First-principles data

## Co(cyclo[CCHCHCHCH])(CO)2 adsorbed on Si-terminated CoSi2(111) precovered with 1.3 Co(Cp) per nm², 1.49 nm² cell
rev-vdW-DF2 results
remark: this method missed its lab check on clean surfaces
formation energy referenced to solid Co and gas-phase CH4, H2O and H2: 8.74 eV

## Al(CH3CH(CH3)O)(N(CH3)2) adsorbed on Al-terminated Al3Ti(110)
rev-vdW-DF2 results
remark: this method missed its lab check
formation energy referenced to solid Al and gas-phase CH4, H2O, NH3 and H2: 0.87 eV

## V_N near the SiO2/Si3N4 interface, 5.8 Å into the amorphous Si3N4 from interface 1, at a site bonded to 3 Si, Fermi level at the VBM of amorphous Si3N4, against N2 molecules
HISS results
remark: one site in one model; includes a wider rearrangement of the stack; probably a metastable form; not checked against measurements
E_f (q = -2): 11.31 eV

## interstitial Cl in amorphous InGaZnO4 of low density (5.24 g/cm³), at a site where it rests at charge -1 as a chloride ion, with Cl bonded to Zn at 2.41 Å, In at 2.63 Å, Fermi level at the conduction band minimum, against ½Cl2
DD-PBE0 results
remark: a learned potential made the glass; not checked against measurements; one site in one model
E_f (q = -1): -1.77 eV

## Mo2N(001) slab (β phase, Mo/N termination) with MoNI2 adsorbed
r2SCAN+rVV10//rev-vdW-DF2 results
remark: the same calculation in rev-vdW-DF2 missed its lab check; some starts fell apart, so it may be short-lived
formation energy referenced to solid Mo and gas-phase HI, NH3 and H2: -3.89 eV

## one added water molecule (whole or as two hydroxyls) in amorphous In-Ga-Zn oxide (In:Ga:Zn = 4:2:3), at a site beside a void where it rests at charge 0 as two hydroxyls, with O bonded to In at 2.21 Å, In at 2.24 Å, Zn at 2.44 Å, and O bonded to In at 2.17 Å, In at 2.21 Å, Fermi level at the conduction band minimum, against water vapour
HSE06 results
remark: a learned potential made the glass; not checked against measurements, and a related check on crystals missed; without dispersion; one site in one model
E_f (q = 0): -1.01 eV

## F on O's site in amorphous In-Ga-Zn oxide (In:Ga:Zn = 2:1:2), at an O site originally bonded to Zn at 1.98 Å, In at 2.08 Å, In at 2.09 Å, Fermi level at the conduction band minimum, against ½F2 and ½O2
HSE06 results
remark: a learned potential made the glass; not checked against measurements; one site in one model
E_f (q = +1): -1.37 eV
E_f (q = -1): 0.24 eV

## CH2CHCH2O(ads) on CO-precovered Rh(111) with a CO areal density of 5.7 × 10^14 cm⁻², 1.57 nm² cell
r2SCAN+rVV10//rev-vdW-DF2 results
remark: the same calculation in rev-vdW-DF2 missed its lab check on clean surfaces; the slab's lower magnetic state isn't used
ΔEf (vs. CH4(g), H2O(g), H2(g)): 2.48 eV

## MoO(PhEt) adsorbed on Mo(110), PhEt: ethylbenzene
optB88-vdW//rev-vdW-DF2 results
remark: the same calculation in rev-vdW-DF2 missed its lab check
formation energy referenced to solid Mo and gas-phase CH4, H2O and H2: 4.28 eV

## one added water molecule (whole or as two hydroxyls) in amorphous In-Zn oxide (In:Zn = 2:1), at a site beside a void where it rests at charge 0 as two hydroxyls, with O bonded to Zn at 1.94 Å, In at 2.18 Å, Zn at 2.23 Å, and O bonded to Zn at 2.20 Å, In at 2.20 Å, In at 2.21 Å, Fermi level at the conduction band minimum, against water vapour
HSE06 (relaxed in HSE06) results
remark: a learned potential made the glass; not checked against measurements, and a related check on crystals missed; without dispersion; one site in one model
E_f (q = 0): -0.49 eV

## AlH(N(CH3)3) on the (111) surface of nickel
optB88-vdW//rev-vdW-DF2 results
remark: the same calculation in rev-vdW-DF2 missed its lab check; some starts fell apart, so it may be short-lived
formation energy referenced to solid Al and gas-phase CH4, NH3 and H2: 0.17 eV

## surface-bound P2 on silicon-terminated tetragonal WSi2(112)
rev-vdW-DF2 results
remark: this method missed its lab check; the surface itself rearranges
formation energy with PH3(g) and H2(g) as reference states: -1.99 eV